The initial uptake of bis(ethylcyclopentadienyl)ruthenium after the inhibitor acetylacetone (enol) (100 Pa; a layer with a one-molecule gap in each cell wherever it stays) on Cu₂O(100) model of Cu native oxide (5.6 bridging OH nm⁻²) compared with the methylated amorphous SiO₂ model of SiOCH (2.8 Si-CH₃ nm⁻², 1.4 OH nm⁻²) (precursor pressure at the surface 10 Pa) was studied in transition-state theory on HSE06-D3(BJ)//r2SCAN+rVV10 (no better than guessing on published processes) (remark: r2SCAN+rVV10 missed its lab check on sticking probabilities; first steps on ideal surfaces, not a film's selectivity; one patch of a glass that a learned potential made; the limits are for a further step that takes 1 s or no time; the slab may have a lower form; this approach missed its lab check on selectivity; uptake on SiOCH may be too high; uptake on oxidised Cu may be too low), where its lower limit of the base-10 logarithm of the rate of uptake on oxidised Cu relative to that on SiOCH at 150 °C equals 8.2 and its upper estimate of the log10 relative uptake rate, surface-oxidized Cu versus SiOCH, at 150 °C equals 11.5.